Computed values

HfCl4 adsorbed on a full inhibitor layer of p-toluidine (bound by toluidine + OH* → C7H8N* + H2O; 4.2 per nm²) on amorphous HfO$_2$ surface with an OH density of 6.7 nm⁻² (slab cell with a surface area of 1.19 nm²) was studied in rev-vdW-DF2//r2SCAN+rVV10 (remark: not checked against measurements; one patch of a glass that a learned potential made), where its adsorption energy for molecular (undissociated) adsorption, negative if favourable equals -0.35 eV. Tricarbonyl(trimethylenemethane)ruthenium adsorbed on a full inhibitor layer of butanoic acid (bound by nPrCOOH → C4H7O2* + ½ H2; 5.6 per nm²), less one molecule per cell, on clean (100)-oriented TiN surface (slab cell with a surface area of 1.78 nm²) was studied in optB88-vdW//r2SCAN+rVV10 (remark: not checked against measurements; its electronic state is in doubt), where its adsorption energy for molecular (undissociated) adsorption, negative if favourable equals -0.54 eV. Within rev-vdW-DF2//r2SCAN+rVV10, tris(dimethylamino)silane adsorbed on a full inhibitor layer of butanethiol (bound by BuSH → C4H9S* + ½ H2; 6.1 per nm²), less one molecule per cell, on bare W(110) (1.48 nm² cell) (remark: not checked against measurements; the reference layer relaxed to a lower form) is found to have an adsorption energy for molecular (undissociated) adsorption, negative if favourable of -0.50 eV. Tricarbonyl(trimethylenemethane)ruthenium adsorbed on a full inhibitor layer of benzoic acid (bound by PhCOOH → C7H5O2* + ½ H2; 1.9 per nm²), less one molecule per cell, on clean ruthenium (0001) surface (slab cell with a surface area of 1.57 nm²) was studied in rev-vdW-DF2//r2SCAN+rVV10 (remark: not checked against measurements), where its adsorption energy for molecular (undissociated) adsorption, negative if favourable equals -3.36 eV. Within ωB97M-V//r2SCAN+rVV10, HfCl4 adsorbed on a full inhibitor layer of (tert-butyl)(dimethylamino)dimethylsilane (bound by SiMe2(tBu)(NMe2) + H* → SiC6H15* + C2H7N; 2.1 per nm²), less one molecule per cell, on amorphous SiO$_2$ surface with an OH density of 4.1 nm⁻² (slab cell with a surface area of 1.45 nm²) (remark: not checked against measurements; one patch of a glass that a learned potential made; the slab has a lower form) is found to have an adsorption energy for molecular (undissociated) adsorption, negative if favourable of -1.32 eV.